Simulation summary

compound  space group  system  theory  remark  result
amorphous InGaZnO$_{4}$ network  -  reaction Zn-O + HF → Zn-F + H-O of one molecule with one Zn-O bond, at one 1.99 Å bond picked as typical, with the attacked Zn bonded to 4 O, and the leaving O to 3 Zn and 1 In at angles of 107°, 108° and 126° to the bond, before the molecule comes  r²SCAN+rVV10  a learned potential made the glass  net charge on the attacked Zn by Bader partitioning 1.29 e; QTAIM charge of the leaving O atom -1.28 e
bare W(110) surface  -  reaction C5H13O2Si* + H2O → C5H14O3Si + H* at a full inhibitor layer of trimethoxy(propyl)silane (bound by Si(nPr)(OMe)3 → SiC5H13O2* + CH2O* + ½ H2; 2.0 per nm²), 1.48 nm² supercell  RPBE//r²SCAN+rVV10  r2SCAN+rVV10 missed its lab check on layers' densities and losses; a lower path may exist; other bonds change too; the reference surface relaxed to a lower form  E$_{TS}$ − E$_{IS}$, with the adsorbed state as initial state (IS) 1.45 eV; E$_{TS}$ − E(separated reactants) 1.68 eV
aqueous-phase scission of the boron–nitrogen bond in B(OH)$_{2}$-NHSiH$_{3}$ (a molecular model for SiBN) by the OH⁻ ion  -  3 extra explicit H2O, [etchant] = 1 M, associative pathway  PBE0-D3(BJ)/SMD//B3LYP-D4  this method missed its lab check; the change with temperature is unreliable  log₁₀(k$_{TST}$/s⁻¹) per bond (80 °C, [etchant] = 1 M) 2.6
gas-phase ligand-exchange TS for MoO$_{2}$Br$_{2}$ + Zn(C$_{2}$H$_{5}$)$_{2}$ → MoO$_{2}$(C$_{2}$H$_{5}$)Br + Zn(C$_{2}$H$_{5}$)Br  -  singlet-state reaction  ωB97X-D3(BJ)  -  absolute value of the imaginary frequency 100 cm⁻¹; sum of Hirshfeld charges on the atoms of the first reactant 0.00 e
cubic Al$_{3}$Sc  Pm$\bar{3}$m, cubic  niobium replacing aluminum (Nb$_{Al}$)  LAK + defect scattering theory  not checked against measurements  residual resistivity per atomic percent in the dilute limit 25.5 μΩ cm per at.%
pyridine adsorbed on hydroxylated monoclinic HfO2(-111), with 2.3 terminal OH and 2.3 bridging OH per nm²  -  molecular adsorption, coverage 0.76 nm⁻²  r²SCAN+rVV10  not checked against measurements  E$_{slab}$+ads − E$_{slab}$ − E$_{ads}$,free -1.47 eV
an N dangling bond (backed by two Si) near the interface of Si3N4 on Si(001)  -  1.6 Å into the amorphous Si3N4 from interface 2, total charge 0, reaction: N-H → bare N + H in a nearby bond  r2SCAN  one path at one site in one model; only H's modes are counted, with one too many at the saddle; not checked against measurements  ΔZPE of the forward barrier for H -0.167 eV; ΔZPE of the forward barrier for D -0.118 eV; ZPE correction to the reverse activation energy (H) -0.080 eV; zero-point shift of the backward barrier, ²H -0.057 eV; ZPE correction to ΔE$_{rxn}$ with ordinary hydrogen (protium) -0.087 eV; ZPE correction to the reaction energy (D) -0.062 eV
amorphous ternary oxide containing indium and zinc in a mole ratio of 1 to 3  -  O atom (bonded to 2 In and 2 Zn; 2.47 Å from the defect) at interstitial H (charge -1; as a hydroxyl; nearest metals Zn at 2.4 Å, In at 2.5 Å, Zn at 2.6 Å, In at 2.6 Å and Zn at 2.8 Å)  LAK on r²SCAN geometries  such values missed their lab check; a learned potential made the glass; metals trap two of the electrons, and in HSE06 such forms are almost never as stable as charge +1; includes a lasting rearrangement of the glass  nuclear quadrupole coupling constant C_Q of ¹⁷O -2.18 MHz
amorphous In-Ga oxide (In:Ga = 1:1)  -  O atom (bonded to 3 In; 3.87 Å from the defect) at interstitial H (charge -1; as a hydroxyl; nearest metals Ga at 2.4 Å, In at 2.6 Å, In at 2.7 Å, Ga at 2.8 Å and Ga at 2.9 Å)  r2SCAN  not checked against measurements; a learned potential made the glass; the structure isn't a minimum in HSE06; metals trap two of the electrons, and in HSE06 such forms are almost never as stable as charge +1; includes a lasting rearrangement of the glass; without the cell's charged background, about 0.2 eV higher per unit of positive charge; with the core hole its sign may differ  initial-state ΔBE(O 1s) vs. the O mean in the defect-free film -0.42 eV; initial-state oxygen 1s core-electron binding energy minus that of the same atom without the defect 0.26 eV
substitutional Cr on the W site in freestanding 2H-WS$_{2}$ monolayer  -  -  HSE06  may be a broken-symmetry spin state; such sites, shapes and spins missed their lab check  total spin magnetization for charge state +1 1 μB; total spin magnetization for charge state 0 0.0 μB; total spin magnetization for charge state -1 1 μB
gas-phase dissociative electron attachment e⁻ + Ta(NtBu)(NMe2) → Ta(NtBu)⁻ + NMe2  -  -  ωB97M-V//ωB97X-D3(BJ)  not checked against measurements  thermodynamic energy threshold E$_{thr}$ at 0 K 3.25 eV
CF$_{4}$(ads) on surface-fluorinated monoclinic-phase ZrO$_{2}$($\bar{1}$11) with 18.0 F per 100 Å²  -  molecular adsorption, coverage 0.75 nm⁻²  r²SCAN+rVV10  the surface is metastable, as it has a lower form  surface distortion energy 0.02 eV; adsorbate distortion energy 0.01 eV; interaction energy between the distorted adsorbate and distorted surface -0.34 eV; non-local van der Waals contribution to the adsorption energy -0.21 eV; ΔE$_{ZPE}$ on adsorption 0.02 eV; maximum adsorbate vibrational wavenumber (harmonic approximation) 1262 cm⁻¹
the reaction Ru(EtCp)(dmpd)* → Ru(EtCp)* + dmpd* on Ru(0001)  -  dmpd: 2,4-dimethylpentadienyl  r²SCAN+rVV10//rev-vdW-DF2  this method puts whole depositions too far uphill; an adsorbed state has a lower form, perhaps behind a barrier  ΔE$_{r}$ (each adsorbed species calculated separately) -3.05 eV
the gas-phase dissociative electron attachment e⁻ + Ni(OH)(acac) → Ni(OH)⁻ + acac  -  acac: acetylacetonato  B2GP-PLYP-D3(BJ)//ωB97X-D3(BJ)  not checked against measurements; a ground state's spin is unsure  thermodynamic energy threshold E$_{thr}$ at 0 K 3.52 eV
V(100) substrate with a pseudomorphic Al coating  -  1 ML coverage  r²SCAN+rVV10  the slab's magnetism may be an artefact  work function 3.45 eV; shortest distance between the first layer and substrate V atoms 2.59 Å; net atomic charge from Bader analysis, per first-layer atom -0.14 e; magnitude of the topmost atomic layer's Hirshfeld magnetic moment per atom (spin only) 0.00 μB
cyclo[CH2CH2CH2CH2CH2] adsorbed on Mo(110)  -  -  detailed balance with unit sticking on optB88-vdW//rev-vdW-DF2  the same calculation in rev-vdW-DF2 missed its lab check on binding energies  log10 of the desorption rate constant in s⁻¹ at 200 °C 9.3; log10 of the desorption rate constant in s⁻¹ at 300 °C 10.4; log10 of the desorption rate constant in s⁻¹ at 400 °C 11.2
the gas-phase dissociation TaF(NH2)⁺ → Ta(NH2)⁺ + F  -  -  ωB97M-V//ωB97X-D3(BJ)  not checked against measurements; a ground state's spin is unsure  dissociation energy D_0 6.23 eV
amorphous In-Ga-Zn-O (In:Ga:Zn = 1:3:2)  -  Zn atom (bonded to 5 O; to 4 O without the defect; 3.91 Å from the defect) at an O vacancy (charge 0; the missing O was bonded to 1 In, 1 Ga and 1 Zn; nearest metals Zn at 1.5 Å, Ga at 1.6 Å, In at 2.5 Å, Ga at 3.1 Å and Ga at 3.1 Å)  LAK on r²SCAN geometries  such values missed their lab check; a learned potential made the glass; the sign means little, as η is near 1  nuclear quadrupole coupling constant C_Q of ⁶⁷Zn -10.4 MHz
amorphous TiO$_{2}$ with 4.1 OH/nm²  -  HfCl4 adsorbed on a full inhibitor layer of bis(dimethylamino)dimethylsilane (bound by SiMe2(NMe2)2 + H* → SiC4H12N* + C2H7N; 2.0 per nm²), 1.46 nm² supercell, gas pressure 10 Pa  transition-state theory on HSE06-D3(BJ)//r²SCAN+rVV10  not checked against measurements; one patch of a glass that a learned potential made; with estimated vibrations  base-10 logarithm of the equilibrium fractional coverage of the intact adsorbate at 250 °C, without reactions -0.2
rhombohedral BaTiO$_{3}$  -  aluminum replacing titanium (Al$_{Ti}$)  r2SCAN  -  nearest-neighbour Al–O distance, charge state +1 1.81 Å; off-centre displacement of the Al atom at charge +1 0.23 Å; nearest-neighbour Al–O distance, charge state 0 1.87 Å; off-centre displacement of the Al atom at charge 0 0.19 Å
clean NiSi(010) slab (Miller indices referred to the Pnma cell with b shortest)  -  surface Ni atom (bonded to 4 Si, and to 2 C of the adsorbate; 0.2 Å above the adsorbate-free surface's top heavy atom) beside intact adsorbed CoCp(CO)2, adsorption density 0.89 nm⁻²  r²SCAN ΔSCF on r²SCAN+rVV10 geometries  its lab check passed, but had no case like this; the thin slab distorts; the surface is metastable, as it has a lower form; partly dissociated, with a bond stretched by over 18%; its calibration, in a metal, may not carry over; a bond of the surface opens  Ni 2p3/2 core-level binding energy relative to E$_{F}$ (calibrated against one experimental peak) 853.10 eV
gas-phase reaction RuI2 → RuI + I  -  -  a collision-limit estimate on r²SCAN-D4//PBE0-D3(BJ)  not checked against measurements; spin-orbit coupling is treated only roughly  upper limit of log10 k∞ (k∞ in s⁻¹) at 200 °C -15.5; upper limit of log10 k∞ (k∞ in s⁻¹) at 300 °C -9.9; upper limit of log10 k∞ (k∞ in s⁻¹) at 400 °C -6.0
amorphous ternary oxide containing gallium and zinc in a mole ratio of 1 to 2  -  Zn atom (bonded to 4 O; 3.02 Å from the defect) at an O vacancy holding two H (charge 0; as two H on metals; the missing O was bonded to 1 Ga and 3 Zn; nearest metals Zn at 1.6 Å, Ga at 1.9 Å, Zn at 1.9 Å, Zn at 3.0 Å and Zn at 3.2 Å)  r2SCAN  such values missed their lab check; a learned potential made the glass  nuclear quadrupole coupling constant C_Q of ⁶⁷Zn -26.6 MHz; electric field gradient asymmetry parameter 0.57
gas-phase dissociative electron attachment e⁻ + MoCp2Br → MoCp2⁻ + Br  -  -  ωB97M-V//ωB97X-D3(BJ)  not checked against measurements  thermodynamic energy threshold E$_{thr}$ at 0 K 2.42 eV